ωB97M-V//r²SCAN+rVV10 gives the reaction P(SiH3)3(g) + Cl* → P(SiH3)2* + SiH3Cl(g) (exchange with a surface group; the two bonds swap partners) at a surface Si atom on Si(110) surface with Cl termination (1.25 nm² cell) (remark: not checked against measurements; includes the strain of a crowded layer) an adsorption energy before reaction (negative if bound) of -0.47 eV, a reaction energy (from the separated reactants to the separated products) of 0.39 eV, a reaction energy (from the separated reactants to the adsorbed products, before desorption) of 0.14 eV and a desorption energy of the gaseous product of 0.25 eV.
HSE06-D3(BJ)//r²SCAN+rVV10 gives the reaction SiH3Cl(g) → SiH3* + Cl* (dissociative adsorption) at two bonded surface atoms (bare Ge and bare Ge) on otherwise H-passivated Ge(110) surface (1.36 nm² cell) (remark: not checked against measurements) an adsorption energy before reaction (negative if bound) of -0.49 eV and a reaction energy (from the separated reactants to the product) of -1.78 eV.
rev-vdW-DF2//r²SCAN+rVV10 gives the reaction HfCl4 → HfCl3* + Cl* (dissociative adsorption) on bare α-quartz SiO2(0001), closed by siloxane bridges (1.44 nm² cell) (remark: not checked against measurements) an adsorption energy before reaction (negative if bound) of -0.33 eV and a reaction energy (from the separated reactants to the product, at the best site found) of 3.12 eV.
rev-vdW-DF2//r²SCAN+rVV10 predicts that the reaction N-SiCl3* + N2H4 → N-SiCl2(NHNH2)* + HCl (co-reactant's ligand exchange; following N-H* + SiCl4 → N-SiCl3* + HCl; the grafted Si is bonded to one NH of the surface) on β-Si₃N₄(0001) terminated with 6.0 NH₂ and 6.0 NH groups per nm² (1.50 nm² cell) (remark: not checked against measurements) has an adsorption energy before reaction (negative if bound) of -0.62 eV and a reaction energy (from the separated reactants to the separated products, at the best site found) of 0.16 eV.
RPBE//r²SCAN+rVV10 predicts that the reaction C-H* + Hf(NMe2)4 → C-Hf(NMe2)3* + HNMe2 (ligand exchange on a hydrogen-ended surface) on diamond(111), with one H on each top C atom (0.88 nm² cell) (remark: not checked against measurements; crowded by its periodic images) has an adsorption energy before reaction (negative if bound) of 0.68 eV.
r²SCAN+rVV10 gives the reaction H2 → H* + H* (dissociative adsorption) on bare W(110) surface (1.13 nm² cell) (remark: not checked against measurements) an adsorption energy before reaction (negative if bound) of -0.57 eV and a reaction energy (from the separated reactants to the product) of -1.75 eV.
RPBE//r²SCAN+rVV10 gives the reaction O-H* + ZrCp(NMe2)3 → O-Zr(C5H5)(NMe2)2* + HNMe2 (first ligand exchange) on OH-terminated amorphous HfO₂ (6.7 OH/nm²) (1.19 nm² cell) (remark: not checked against measurements; one patch of a glass that a learned potential made) an adsorption energy before reaction (negative if bound) of 0.75 eV and a reaction energy (from the separated reactants to the separated products, at the best site found) of -0.06 eV.
ωB97M-V//r²SCAN+rVV10 predicts that the etch step *AsH + HBr(g) → Br (on 2 Ga) + *AsH-H (HBr splitting its H-Br bond) on GaAs(100)-(2×2), ending in As dimers with one H each (1.28 nm² cell) (remark: not checked against measurements) has an adsorption energy before reaction (negative if bound) of -0.33 eV and a reaction energy (from the separated reactants to the product) of -0.91 eV.
rev-vdW-DF2//r²SCAN+rVV10 predicts that the reaction GaCl3(g) → GaCl2* + Cl* (dissociative adsorption; GaCl2 goes to the N atom and Cl to the Al atom) at two bonded surface atoms (bare Al and bare N) on clean AlN (101̄0) (1.23 nm² cell) (remark: not checked against measurements) has an adsorption energy before reaction (negative if bound) of -3.64 eV and a reaction energy (from the separated reactants to the product) of -3.76 eV.
RPBE//r²SCAN+rVV10 gives the etch step (*Ge)(*Si)SiF2 + HF(g) → (*Ge)SiF3 + *SiH (HF breaking the Si-Si back bond; once the site has reacted with 1 HF) on (100)-oriented Si₀.₅Ge₀.₅ with a 2×1 surface whose dimer atoms each carry one H (at the Si that starts bonded to F at 1.60, F at 1.61, Si at 2.35 and Ge at 2.39 Å, whose 2.35 Å bond breaks, 1.22 nm² cell) (remark: not checked against measurements; one random arrangement of the alloy) an adsorption energy before reaction (negative if bound) of 0.01 eV and a reaction energy (from the separated reactants to the product) of -0.81 eV.
r²SCAN+rVV10 predicts that the etch step *NH + HCl(g) → Cl (on 1 Ti) + *NH-H (HCl splitting its H-Cl bond; once the site has reacted with 1 HCl) on bare TiN(100) (1.16 nm² cell) (remark: not checked against measurements) has an adsorption energy before reaction (negative if bound) of -0.63 eV and a reaction energy (from the separated reactants to the product) of -0.56 eV.
HSE06-D3(BJ)//r²SCAN+rVV10 gives the reaction O-H* + ZrCp(NMe2)3 → O-Zr(C5H5)(NMe2)2* + HNMe2 (first ligand exchange) on OH-terminated amorphous Ta₂O₅ (4.7 OH/nm²) (1.27 nm² cell) (remark: not checked against measurements; one patch of a glass that a learned potential made) an adsorption energy before reaction (negative if bound) of -1.66 eV, a reaction energy (from the separated reactants to the separated products) of -2.00 eV, a reaction energy (from the separated reactants to the separated products, at the best site found) of -2.13 eV, a reaction energy (from the separated reactants to the adsorbed products, before desorption) of -2.90 eV and a desorption energy of the gaseous product of 0.90 eV.
RPBE//r²SCAN+rVV10 predicts that the reaction MoO2Cl2 → MoO2Cl* + Cl* (dissociative adsorption) on bare wurtzite ZnO(10-10) (1.34 nm² cell) (remark: not checked against measurements) has an adsorption energy before reaction (negative if bound) of -1.00 eV and a reaction energy (from the separated reactants to the product) of -1.36 eV.
r²SCAN+rVV10 predicts that the reaction SiF4(g) → SiF3* + F* (dissociative adsorption; SiF3 goes to the C atom and F to the Si atom) at two bonded surface atoms (bare Si and bare C) on otherwise H-passivated 4H-SiC(112̄0) (1.07 nm² cell) (remark: not checked against measurements) has an adsorption energy before reaction (negative if bound) of -0.36 eV and a reaction energy (from the separated reactants to the product) of -2.80 eV.
RPBE//r²SCAN+rVV10 gives the reaction Al(CH3)3(g) + H* → Al(CH3)2* + CH4(g) (exchange with a surface group; the molecule's C atom bonds to the surface group's H atom, and the rest of the molecule stays on the surface) at a surface P atom on H-covered GaP(001)-2×2 (one H on each dimer, 1.18 nm² cell) (remark: not checked against measurements) an adsorption energy before reaction (negative if bound) of -0.08 eV, a reaction energy (from the separated reactants to the separated products) of -0.55 eV, a reaction energy (from the separated reactants to the adsorbed products, before desorption) of -0.38 eV and a desorption energy of the gaseous product of -0.17 eV.
r²SCAN+rVV10 gives the ligand transfer F* + BBr3 → Br* + BFBr2, which hands Br to a top Al atom (originally bonded to 3 O and 3 F) on fluorinated α-Al2O3(0001), with 15.3 F per nm² (1.37 nm² cell) (remark: not checked against measurements) an adsorption energy before reaction (negative if bound) of -0.33 eV and a reaction energy (from the separated reactants to the separated products, in the surface's lowest form found) of 0.75 eV.
RPBE//r²SCAN+rVV10 predicts that the reaction Si2H6(g) → Si2H5* + H* (dissociative adsorption) at the two atoms of one dimer (bare Ge and bare Ge) on clean Si₀.₇₅Ge₀.₂₅(001)-(2×1) at the in-plane lattice constant of Si (−1.0% strain) (2.36 nm² cell) (remark: not checked against measurements; one random arrangement of the alloy) has an adsorption energy before reaction (negative if bound) of 0.11 eV and a reaction energy (from the separated reactants to the product) of -0.80 eV.
rev-vdW-DF2//r²SCAN+rVV10 gives the reaction O-H* + AlMe2(OiPr) → O-AlMe(OiPr)* + CH4 (first ligand exchange) on β-phase Ga₂O₃(010) surface after hydroxylation, with areal densities of 5.8 nm⁻² for terminal OH and 5.8 nm⁻² for bridging OH (1.37 nm² cell) (remark: not checked against measurements) an adsorption energy before reaction (negative if bound) of -1.87 eV, a reaction energy (from the separated reactants to the separated products) of -3.27 eV, a reaction energy (from the separated reactants to the separated products, at the best site found) of -3.51 eV, a reaction energy (from the separated reactants to the adsorbed products, before desorption) of -3.36 eV and a desorption energy of the gaseous product of 0.09 eV.
RPBE//r²SCAN+rVV10 gives the reaction PH3(g) + H* → PH2* + H2(g) (exchange with a surface group; the two bonds swap partners) at a surface Sn atom next to Ge on H-covered Ge(001)-2×1 (2.56 nm² cell) (remark: not checked against measurements) an adsorption energy before reaction (negative if bound) of 0.11 eV, a reaction energy (from the separated reactants to the separated products) of -0.29 eV, a reaction energy (from the separated reactants to the adsorbed products, before desorption) of -0.24 eV and a desorption energy of the gaseous product of -0.05 eV.
rev-vdW-DF2//r²SCAN+rVV10 predicts that the etch step CCl4(g) → CCl3 (on 3 W) + Cl (on 3 W) (CCl4 breaking its C-Cl bond) on bare WC(0001), ending in W (0.88 nm² cell) (remark: not checked against measurements) has an adsorption energy before reaction (negative if bound) of -1.70 eV and a reaction energy (from the separated reactants to the product) of -3.65 eV.